Simulation summary

With r²SCAN+rVV10, we obtain for the 193Ir Mössbauer spectrum of La₈Ir₃PdTe₄ (R3̄m, No. 166) an Ir Mössbauer shift δ (w.r.t. Ir metal) of 3.67 mm/s.
With HSE, we obtain for Li₅CoN₂Br (P4/mmm, No. 123) a calculated direct gap E_g^dir of 2.56 eV.
With r²SCAN, we obtain for BaCdP₂O₇ (barium cadmium diphosphate) (P1̄, No. 2) an electron effective mass m* along a direction tilted 2° from the reciprocal axis a* of 0.41 m0, an effective mass of electrons at an angle of 2° to the crystallographic b axis of 0.54 m0 and an out-of-plane (⊥ ab) electron effective mass m* of 0.92 m0.
With r²SCAN, we obtain for Y₆Ag₅Bi (Immm, No. 71) a mean Bader effective charge Q_B of Y of 1.58 e, a mean Bader effective charge Q_B of Ag of -1.57 e and a mean Bader effective charge Q_B of Bi of -1.66 e.